DFT results

With DD-RSH-CAM, we obtain for a platinum substitutional on aluminum in sapphire (aluminium oxide) (remark: a further charge may be stable) a lowest stable charge of -5 e.

With HSE06 ΔSCF on r2SCAN+rVV10 geometries, we obtain for an O atom (in O2; bonded to O, and to Si of the surface) of reacted O2 (split into O (on N) and O (on Si)) on amorphous Si3N4 terminated with 4.3 F and 4.3 NH per nm² (adsorption density 0.86 nm⁻²) (remark: its lab check passed, but had no case like this; one small patch, and a learned potential made the glass; the surface is metastable, as it has a lower form; other products may be lower; less sure, as electrons probably drifted into a level that the hole pulls down) a core-level O 1s binding energy (from the vacuum level of the adsorbate-free surface, calibrated to one measured line) of 536.32 eV.

With HSE06//r2SCAN+rVV10, we obtain for a single Co adatom on monolayer MoSe2 (remark: the same calculation in r2SCAN+rVV10 missed its lab check on barriers; assumes that the spin changes freely along the path) a hopping diffusion barrier in the easiest direction of 0.125 eV.

Calculations on the recoil ejection of H from the surface of bare buckled-dimer Si(100)-p(2×2) + H (5.1 nm⁻²) (PKA: outermost H with 1 H–Si bond to the surface, E_PKA = 3.707 eV, direction: outward normal, cell: 1.18 nm², temperature: 0 K, one trajectory) with r2SCAN molecular dynamics yield a rise of the H (at 2.13 fs) of 0.53 Å, a rise of the H (at 4.93 fs) of 1.05 Å, a rise of the H (at 9.1 fs) of 1.56 Å and a rise of the H (at 15.05 fs) of 2.05 Å.

With r2SCAN on PBEsol geometries, we obtain for amorphous W72B18N10 (melt-quenched) (remark: a learned potential made the glass) a rough share of the projected density of states at the Fermi level (on W) of 96 %, a rough share of the projected density of states at the Fermi level (on B) of 2 % and a rough share of the projected density of states at the Fermi level (on N) of 2 %.

With HISS + one-dimensional multiphonon theory with HSE06 coupling, we obtain for the complex formed by a titanium substitutional on indium and an indium monovacancy in bixbyite indium sesquioxide (In sites: CN = 6 to O, d_avg = 2.18 Å, and CN = 6 to O, d_avg = 2.19 Å, M = 1 μB (q = +1), 0 μB (q = 0)) (remark: one charge is never the lowest (negative U); the host also self-traps holes; such values missed their lab check badly, and real capture can be far faster) a direct multiphonon capture cross-section at 300 K (hole capture at charge 0) of 1.8e-16 cm².

With r2SCAN+rVV10, we obtain for the reaction Si(acac)4* + 4 H* (on O) → Si vacancy holding 4 H + Si(acac)4(g) at a top Si atom (originally bonded to 4 O) on amorphous SiO2 with 1.4 free OH per nm² (1.45 nm² cell) (remark: not checked against measurements; a state may be metastable; another Si also takes a fifth neighbour, which the equation doesn't show; one patch of a glass that a learned potential made; the site is in a strained three-membered ring; the surface is metastable, as it has a lower form) a desorption energy of the etch product of 2.72 eV.

With r2SCAN with HSE06 band edges, we obtain for Cl on As's site in Al8SbAs7 (F-43m) (an ordered alloy, on the 24g site with 4 Al neighbours at a mean 2.47 Å, in the growth that favours it most, with chemical potentials relative to the elements of -2.37 eV for Cl and -1.25 eV for As) (remark: the defect may not keep this charge in a larger cell; not checked against measurements) a formation energy with Fermi level at valence band top (charge -1) of 4.33 eV.